First-principles data

Ni3Cu3Al2 (R-3m)
functional: PBE
lowest Γ-point phonon frequency excluding acoustic modes (imaginary reported as negative): 97.23 1/cm

omeiite (OsAs₂)
functional: LDA
lowest Γ-point phonon frequency excluding acoustic modes (imaginary reported as negative): 130.4 1/cm

trigonal Al₃SbAs₂ (P3m1), fixed Ga₃SbAs₂ cell
functional: PBE
lowest Γ-point phonon frequency excluding acoustic modes (imaginary reported as negative): 54.33 1/cm

rhombohedral ordered Ga₀.₈Al₀.₂As (R3m)
functional: PET-MAD-S 1.6 (machine-learned potential)
lowest Γ-point phonon frequency excluding acoustic modes (imaginary reported as negative): 44.23 1/cm

tetragonal KLi₂PS₄ (I-42m)
functional: PBE
lowest Γ-point phonon frequency excluding acoustic modes (imaginary reported as negative): 83.02 1/cm
ε∞ (isotropic average): 4.038
orientationally averaged refractive index in the long-wavelength limit: 2.010
birefringence n∥ − n⊥ relative to the optic axis: 0.008

gallium(II) selenide, nanosheet
functional: r2SCAN+D3(BJ)-ATM
lowest Γ-point phonon frequency excluding acoustic modes (imaginary reported as negative): 57.84 1/cm

rhombohedral PbTi₂ZrO₆ (R32)
functional: SevenNet-0 (machine-learned potential)
lowest Γ-point phonon frequency excluding acoustic modes (imaginary reported as negative): -205.4 1/cm

tetragonal ordered Ga₀.₁₂₅Al₀.₈₇₅As (P-4m2)
functional: PBEsol
lowest Γ-point phonon frequency excluding acoustic modes (imaginary reported as negative): 76.83 1/cm
ε∞ (isotropic average): 9.968
orientationally averaged refractive index in the long-wavelength limit: 3.157